Simulation summary

intermetallic Hf₂Pd₃Pt (space group P4mm) was studied in DFT (r2SCAN), where its d_NN(Hf–Pt) equals 2.77 Å, its d_NN(Hf–Pd) equals 2.78 Å, its NN Pd–Pd separation equals 2.79 Å and its d_NN(Pd–Pt) equals 2.82 Å. intermetallic NbRhIr₄ (space group Cmmm) was studied in DFT (r2SCAN), where its NN Ir–Ir separation equals 2.69 Å, its d_NN(Nb–Ir) equals 2.71 Å and its d_NN(Rh–Ir) equals 2.71 Å. the calcium tin iodide CaSnI (space group R3̄m) was studied in r2SCAN+rVV10, where its NN Sn–Sn separation equals 2.88 Å and its d_NN(Ca–I) equals 3.12 Å. intermetallic La₄RuCu (space group C2/c) was studied in DFT (r2SCAN), where its d_NN(La–Ru) equals 2.60 Å and its d_NN(La–Cu) equals 3.04 Å.